First-principles data

At the DFT (r2SCAN) level, an O atom (bonded to 1 Ga and 3 Zn; 3.80 Å from the defect) at interstitial H (charge +1; as a hydroxyl; nearest metals Zn at 2.5 Å, Ga at 2.5 Å, Zn at 2.5 Å, Ga at 2.7 Å and Zn at 3.0 Å) in amorphous InGaZnO4 of low density (5.53 g/cm³) (remark: not checked against measurements; a learned potential made the glass; without the cell's charged background, about 0.2 eV higher per unit of positive charge; with the core hole its sign may differ) shows an initial-state chemical shift of the O 1s binding energy from its mean in the defect-free film of 0.09 eV and an O 1s binding energy shift in the initial-state approximation, relative to the same atom without the defect of 0.13 eV.